Q: What does r2SCAN meta-GGA give for Ba2BiPbO6 in C2/m?
A: The mean distance from Bi to its 6 nearest neighbours is 2.169 Å and the mean distance from Pb to its 6 nearest neighbours is 2.199 Å.

Q: What does PBE+D3(BJ) give for BiSbTe3 in P2/m?
A: The mean distance from Bi to its 6 nearest neighbours is 3.140 Å and the mean distance from Sb to its 6 nearest neighbours is 3.087 Å.

Task: estimate the DFT (PBE) result for Mg6As2BiSb in Fmm2.
Answer: mean distance from Bi to its 6 nearest neighbours 2.934 Å

Task: estimate the PBE+D3(BJ) result for Bi3AsSb4Se6Te6 in Pm.
Answer: mean distance from Bi to its 6 nearest neighbours 3.015 Å and mean distance from As to its 6 nearest neighbours 2.804 Å

Q: What does PBE+D3(BJ) give for SnGeBi4Te8 in Cm?
A: The mean distance from Bi to its 6 nearest neighbours is 3.153 Å.

Q: What does PBE+D3(BJ) give for BiSbBr6 in C2?
A: The mean distance from Bi to its 6 nearest neighbours is 2.885 Å and the mean distance from Sb to its 6 nearest neighbours is 2.829 Å.

Q: What does DFT (PBE) give for Pd6Bi3SbSe4 in Cm?
A: The mean distance from Bi to its 6 nearest neighbours is 2.972 Å and the mean distance from Sb to its 6 nearest neighbours is 2.785 Å.